Calculated properties

AlGaMgO4 in Imma by HSE06 hybrid DFT -> calculated band gap 5.73 eV